{"compound": "YInSnBr6", "space_group": "P312", "method": "r2SCAN+rVV10", "atomic volume [A^3/atom]": 36.1}
{"compound": "Y4CoGa3", "space_group": "No. 25", "method": "r2SCAN meta-GGA", "compression modulus [GPa]": 68}
{"compound": "NiIr2O6", "space_group": "No. 150", "method": "HSE06 hybrid DFT", "largest magnitude of the magnetisation integrated over one Ni-centred atomic sphere [Bohr magnetons]": 1.45, "largest magnitude of the magnetisation integrated over one Ir-centred atomic sphere [Bohr magnetons]": 0.70, "largest magnitude of the magnetisation integrated over one O-centred atomic sphere [Bohr magnetons]": 0.25}
{"compound": "PuSe2IBr", "space_group": "No. 2", "method": "r2SCAN+rVV10", "atomic volume [A^3/atom]": 32.7}
{"compound": "Nb3AlC2", "space_group": "No. 194", "method": "r2SCAN meta-GGA", "principal EFG component Vzz at the Al site [×10²¹ V/m²]": -4.10, "ηQ(Al)": 0.00, "magnitude of the Al quadrupole coupling constant [MHz]": 14.5, "highest NQR transition frequency for Al [MHz]": 4.36, "principal EFG component Vzz at the C site [×10²¹ V/m²]": -0.17, "ηQ(C)": 0.00}
{"compound": "Sc6Ni7Al16", "space_group": "Fm-3m", "method": "r2SCAN meta-GGA", "n(Sc 3d) per atom summed over filled states": 2.0, "centre of gravity of the occupied Sc 3d states with respect to the Fermi energy [eV]": -1.64, "n(Ni 3d) per atom summed over filled states": 8.9, "centre of gravity of the occupied Ni 3d states with respect to the Fermi energy [eV]": -2.41, "n(Al 3p) per atom summed over filled states": 2.4, "centre of gravity of the occupied Al 3p states with respect to the Fermi energy [eV]": -3.78}
{"compound": "Sc3IrGa2", "space_group": "No. 123", "method": "r2SCAN meta-GGA", "remark": "elastically unstable", "mass per unit volume [g cm⁻³]": 7.20}
{"compound": "Co4TeO8", "space_group": "No. 2", "method": "r2SCAN+U", "valence band effective density of states Nv at room temperature [cm⁻³]": 1e+20, "VB1–VB2 splitting in the spin channel of the VBM [eV]": 0.09, "magnitude of the VBM offset between spin channels [eV]": 0.02}
{"compound": "BaAl2Cl8", "space_group": "No. 13", "method": "r2SCAN+rVV10", "effective hole mass for density of states calculations [m0]": 4.8, "valence band effective density of states Nv at room temperature [cm⁻³]": 2.6e+20, "VB1–VB2 splitting [eV]": 0.00}
{"compound": "Pb2MnReO6", "space_group": "I4mm", "method": "r2SCAN+U shifted to the HSE06 gap", "ordinary refractive index at 589 nm": 2.48, "refractive index along the c axis at 589 nm": 2.65}
{"compound": "NH4Zn(HPO4)(H2PO4)", "space_group": "No. 14", "method": "r2SCAN+rVV10", "n(N 2p) per atom summed over filled states": 4.2, "occupied N 2p band center relative to the valence band maximum [eV]": -6.73, "n(H 1s) per atom summed over filled states": 0.4, "occupied H 1s band center relative to the valence band maximum [eV]": -7.06, "n(Zn 3d) per atom summed over filled states": 9.9, "occupied Zn 3d band center relative to the valence band maximum [eV]": -3.69}
{"compound": "YAg6Al2", "space_group": "P4/mmm", "method": "r2SCAN meta-GGA", "smallest aluminum–aluminum separation d_min [angstrom]": 2.50, "closest Ag–Al contact distance [angstrom]": 2.59, "smallest silver–silver separation d_min [angstrom]": 2.89, "closest Y–Al contact distance [angstrom]": 3.25}
{"compound": "LiCrV(PO4)2F2", "space_group": "No. 1", "method": "r2SCAN+U", "heat of formation [eV atom⁻¹]": -2.63}
{"compound": "CaAcAl3O7", "space_group": "No. 35", "method": "r2SCAN meta-GGA", "principal EFG component Vzz at the Ca site [×10²¹ V/m²]": -3.52, "ηQ(Ca)": 0.29, "magnitude of the Ca quadrupole coupling constant [MHz]": 3.47, "highest NQR transition frequency for Ca [MHz]": 0.738, "principal EFG component Vzz at the Ac site [×10²¹ V/m²]": -36.6, "ηQ(Ac)": 0.10}
{"compound": "Ca3Au2Ga7", "space_group": "R-3m", "method": "r2SCAN meta-GGA", "atomic volume [A^3/atom]": 19.6}
{"compound": "K2TiSi6O15", "space_group": "No. 2", "method": "r2SCAN + spin-orbit coupling", "Eg (r2SCAN+SOC) [eV]": 3.89}
{"compound": "YbZnN", "space_group": "No. 129", "method": "HSE06 hybrid DFT", "largest magnitude of the magnetisation integrated over one Yb-centred atomic sphere [Bohr magnetons]": 0.98}
{"compound": "CuNiCoO4", "space_group": "Imma", "method": "r2SCAN+U", "atomic volume [A^3/atom]": 9.5}
{"compound": "Ca5Sn2As6", "space_group": "No. 55", "method": "r2SCAN+rVV10", "heat of formation [eV atom⁻¹]": -1.05}
{"compound": "AgAsP2Se6", "space_group": "No. 148", "method": "r2SCAN+rVV10 shifted to the HSE06 gap", "n(0)": 3.26, "high-frequency dielectric constant": 10.6, "real refractive index (589 nm)": 4.30, "optical anisotropy Δn in the long-wavelength limit": 0.499, "Δn at 589 nm": 0.991, "energy at which direct absorption first reaches 1 per micrometre [eV]": 1.94}
{"compound": "Na2TcI8", "space_group": "No. 12", "method": "HSE06 hybrid DFT", "calculated VBM–CBM gap [eV]": 1.61}
{"compound": "SrLaPd4Si4", "space_group": "No. 123", "method": "r2SCAN meta-GGA", "Sr 4d PDOS at EF (states/eV/Sr atom)": 0.60, "La 5d PDOS at EF (states/eV/La atom)": 0.78, "La 4f PDOS at EF (states/eV/La atom)": 0.076, "Pd 4d PDOS at EF (states/eV/Pd atom)": 0.35, "Si 3p PDOS at EF (states/eV/Si atom)": 0.47}
{"compound": "InSiS3", "space_group": "No. 12", "method": "r2SCAN+rVV10", "energy above the ground-state hull [meV atom⁻¹]": 61, "atomization energy per atom [eV atom⁻¹]": 4.01, "mass per unit volume [g cm⁻³]": 3.63}
{"compound": "(NH4)2Zn(H2P2O7)2·2H2O", "space_group": "No. 2", "method": "r2SCAN+rVV10", "hole mass mh at 10° off the b-axis [m0]": 8.5, "m* of holes at 21° from the c-axis [m0]": 20}
{"compound": "FeRh6B3", "space_group": "Cm", "method": "r2SCAN meta-GGA", "n(Fe 3d) per atom summed over filled states": 6.5, "centre of gravity of the occupied Fe 3d states with respect to the Fermi energy [eV]": -3.49, "n(Rh 4d) per atom summed over filled states": 8.2, "centre of gravity of the occupied Rh 4d states with respect to the Fermi energy [eV]": -3.12, "n(B 2p) per atom summed over filled states": 2.4, "centre of gravity of the occupied B 2p states with respect to the Fermi energy [eV]": -4.84}
{"compound": "CrV(PO4)2", "space_group": "No. 1", "method": "r2SCAN+U shifted to the HSE06 gap", "n(0)": 1.83, "high-frequency dielectric constant": 3.34, "real refractive index (589 nm)": 1.89, "optical anisotropy Δn in the long-wavelength limit": 0.074, "Δn at 589 nm": 0.052, "energy at which direct absorption first reaches 1 per micrometre [eV]": 2.36}
{"compound": "Sc3InO2", "space_group": "No. 59", "method": "r2SCAN meta-GGA", "average interband ε₂ between 800 and 2500 nm": 15}
{"compound": "TaMo3", "space_group": "No. 74", "method": "r2SCAN meta-GGA", "spectral reflectance R(λ) at 450 nm [%]": 58, "spectral reflectance R(λ) at 550 nm [%]": 58, "spectral reflectance R(λ) at 633 nm [%]": 60, "spectral reflectance R(λ) at 650 nm [%]": 61}
{"compound": "CaY2Se3", "space_group": "No. 164", "method": "r2SCAN meta-GGA", "absorption cross section per particle volume (C_abs/V) for a small sphere immersed in water, 400 to 700 nm [μm²/μm³]": 33, "absorption cross section per particle volume (C_abs/V) for a small sphere immersed in water, 700 to 1350 nm [μm²/μm³]": 13}
{"compound": "BiNi2O4", "space_group": "No. 227", "method": "r2SCAN+U", "unsigned on-site spin magnetic moment (Ni, w/ SOC) [Bohr magnetons]": 1.64, "total spin moment (SOC included) [μB per formula unit]": 3.17}
{"compound": "Nb5W4Rh", "space_group": "No. 123", "method": "r2SCAN meta-GGA", "absorption cross section per particle volume (C_abs/V) for a small sphere immersed in water, 400 to 700 nm [μm²/μm³]": 12, "absorption cross section per particle volume (C_abs/V) for a small sphere immersed in water, 700 to 1350 nm [μm²/μm³]": 3.1}
{"compound": "Bi6TcO12", "space_group": "No. 2", "method": "HSE06 hybrid DFT", "calculated VBM–CBM gap [eV]": 1.60}